First-principles data

Ge2N2O in Cmc21, -1.2% biaxial strain in the (100) plane
functional: SevenNet-l3i5 (machine-learned potential)
strain energy per atom: 2.310 meV atom⁻¹
average in-plane normal stress (+ tensile, − compressive): -2.160 GPa

rhombohedral BaTiO₃ in #160, +2% uniaxial strain along [0001], other dimensions held
functional: PET-OMat-S (machine-learned potential)
strain energy per atom: 3.008 meV atom⁻¹
σ (uniaxial, tension positive): 3.447 GPa